Computed values

HSE06 (partly with r²SCAN force constants) + T-matrix and Boltzmann transport run on cubic boron phosphide, Ti-on-B substitution, charge state +1, off-center Ti, free-carrier scattering neglected, defect concentration 1×10²⁰ cm⁻³, 300 K, RTA (remark: the same calculation in r2SCAN missed its lab check on dopants that give free carriers; from a small supercell, whose images affect the defect strongly) finished: phonon frequency (below which 50% of the heat is carried) = 2.7 THz, phonon mean free path (below which 50% of the heat is carried) = 970 nm
HSE06 (partly with r²SCAN force constants) + T-matrix and Boltzmann transport run on cubic C (carbon) (Fd-3m), substitutional La, q = -1, defect density 1×10²⁰ cm⁻³, RTA at 300 K, without phonon-carrier scattering (remark: the same calculation in r2SCAN missed its lab check on dopants that give free carriers; from a small supercell, whose images affect the defect strongly) finished: phonon frequency (below which 50% of the heat is carried) = 12 THz, phonon mean free path (below which 50% of the heat is carried) = 150 nm
r²SCAN + T-matrix and Boltzmann transport run on diamond cubic Si (Fd-3m), Mo on Si's site, neutral, 2 unpaired electrons, 1e20 defects/cm³, 300 K, relaxation-time approximation (remark: this method missed its lab check; leaves out scattering by the defect's spin or reorientation) finished: phonon frequency (below which 50% of the heat is carried) = 1.5 THz, phonon mean free path (below which 50% of the heat is carried) = 1200 nm
PBEsol (partly with r²SCAN force constants) + T-matrix and Boltzmann transport run on c-boron arsenide, Al-on-B substitution, uncharged defects at 1E20/cm3, 300 K, relaxation-time approx. (remark: the same calculation in r2SCAN missed its lab check) finished: phonon frequency (below which 50% of the heat is carried) = 3.2 THz, phonon mean free path (below which 50% of the heat is carried) = 260 nm
r²SCAN + T-matrix and Boltzmann transport run on 4H-SiC (P63mc), Sn on C's site, 4H polytype, hexagonal (h) C site, neutral, 1e20 defects/cm³, 300 K, relaxation-time approximation (remark: this method missed its lab check) finished: phonon frequency (below which 50% of the heat is carried) = 2.6 THz, phonon mean free path (below which 50% of the heat is carried) = 810 nm
HSE06 (partly with r²SCAN force constants) + T-matrix and Boltzmann transport run on rocksalt magnesia, vanadium-on-Mg substitution, RTA at 300 K, 1×10^20 uncharged defects per cm³, each with 3 unpaired electrons (remark: the same calculation in r2SCAN missed its lab check; leaves out scattering by the defect's spin or reorientation) finished: phonon frequency (below which 50% of the heat is carried) = 6.1 THz, phonon mean free path (below which 50% of the heat is carried) = 36 nm
PBEsol (partly with r²SCAN force constants) + T-matrix and Boltzmann transport run on diamond-cubic Ge (Fd-3m), interstitial H, charge -1, no free-carrier scattering, 1e20 defects/cm³, 300 K, relaxation-time approximation (remark: the same calculation in r2SCAN missed its lab check on dopants that give free carriers; from a small supercell, whose images affect the defect strongly; the host's gap nearly or wholly closes in this functional; sensitive to a small gap between the defect's levels) finished: phonon frequency (below which 50% of the heat is carried) = 1.0 THz, phonon mean free path (below which 50% of the heat is carried) = 720 nm
PBEsol (partly with r²SCAN force constants) + T-matrix and Boltzmann transport run on zincblende indium(III) phosphide (F-43m), Te-on-P substitution, q = +1, defect density 1×10²⁰ cm⁻³, RTA at 300 K, without phonon-carrier scattering (remark: the same calculation in r2SCAN missed its lab check on dopants that give free carriers; the defect's scattering is probably a little low) finished: phonon frequency (below which 50% of the heat is carried) = 1.1 THz, phonon mean free path (below which 50% of the heat is carried) = 220 nm
r²SCAN + T-matrix and Boltzmann transport run on sapphire (aluminum oxide), Y-on-Al substitution, uncharged defects at 1E20/cm3, 300 K, relaxation-time approx. (remark: this method missed its lab check) finished: phonon frequency (below which 50% of the heat is carried) = 4.7 THz, phonon mean free path (below which 50% of the heat is carried) = 40 nm
r²SCAN + T-matrix and Boltzmann transport run on zinc-blende GaP (F-43m), Sn on Ga's site, charge +1, no free-carrier scattering, 1e20 defects/cm³, 300 K, relaxation-time approximation (remark: this method missed its lab check on dopants that give free carriers; the defect's scattering is probably a little low) finished: phonon frequency (below which 50% of the heat is carried) = 1.7 THz, phonon mean free path (below which 50% of the heat is carried) = 610 nm
r²SCAN + T-matrix and Boltzmann transport run on w-aluminum nitride, As-on-N substitution, 1 × 10²⁰ cm⁻³ defects in the +1 charge state, 1 unpaired electron each, at 300 K in the relaxation time approximation, excluding scattering by free carriers (remark: this method missed its lab check on dopants that give free carriers; the defect's scattering is probably a little low; leaves out scattering by the defect's spin or reorientation) finished: phonon frequency (below which 50% of the heat is carried) = 4.5 THz, phonon mean free path (below which 50% of the heat is carried) = 81 nm
HSE06 (partly with r²SCAN force constants) + T-matrix and Boltzmann transport run on zinc-blende AlAs (F-43m), vacancy on As's site, charge +1, no free-carrier scattering, 1e20 defects/cm³, 300 K, relaxation-time approximation (remark: the same calculation in r2SCAN missed its lab check on dopants that give free carriers; the defect's scattering is probably a little low; a lower structure may have been missed; this charge state may not be the stable one; rough, as an atom is too loosely held to be harmonic) finished: phonon frequency (below which 50% of the heat is carried) = 2.5 THz, phonon mean free path (below which 50% of the heat is carried) = 36 nm